DFT results

## K₄ZnAs₂ [No. 166]
r2SCAN+rVV10 results
magnetic moment per atom: 0.00 μB per atom

## strontium fluoroiodide [No. 166]
vdW-DF-cx results
calculated density: 4.46 g/cc
energy relative to competing phases: 138 meV per atom

## ZrPt2 [Pnma]
DFT (r2SCAN) results
calculated density: 15.55 g/cc
energy relative to competing phases: 60 meV per atom
E_coh: 6.78 eV per atom
density of states at the Fermi level: 0.30 per eV per atom

## Pt₄InGe₃ [No. 36], (100) slab
DFT (r2SCAN) results
surface energy γ: 1.21 J m⁻²

## KTiW₂Si₆N₁₂ [No. 189]
DFT (r2SCAN) results
mean atomic volume: 11.9 Å³ per atom

## hafnium pyrovanadate [No. 205], (100) slab
DFT (r2SCAN) results
valence band maximum below the vacuum level: 8.81 eV

## SiS₄ [No. 116]
DFT (r2SCAN) results
mean atomic volume: 39.0 Å³ per atom

## Mn₄Si₃P [No. 146]
DFT (r2SCAN) results
G: 113 GPa
tensile modulus: 281 GPa

## Cd₂Au₂O₇ [No. 227]
DFT (r2SCAN) results
E_f: -0.47 eV per atom

## BaSrTa₂O₇ [No. 71], (001) slab
DFT (r2SCAN) results
surface energy γ: 0.68 J m⁻²

## Pr₄Ni₂₅ [No. 191]
DFT (r2SCAN) results
calculated density: 8.27 g/cc
energy relative to competing phases: 119 meV per atom
density of states at the Fermi level: 0.83 per eV per atom

## FeNiP6 [Pn-3]
DFT (r2SCAN) results
G: 122 GPa
tensile modulus: 288 GPa